With PBE0@PBE, we obtain for Os at the Ru position (OsRu) in hexagonal RuLiN (P6$_3$mc, #186) (+1.6% biaxial strain in the (0001) plane (indexed on the ordered cell), 1 in 8) (remark: doubtful: the step to a band edge, which was taken from another method's bands, may not hold here) a calculated largest gap near E$_F$ of 1.383 eV and a calculated electronic gap between occupied and empty levels of 1.383 eV. Calculations on a (110) film of RuZr (about 11 Å thick, with Pt for the outermost Ru) with PBEsol yield a DOS within ~0.2 eV of E$_F$ of 0.448 states/eV per atom.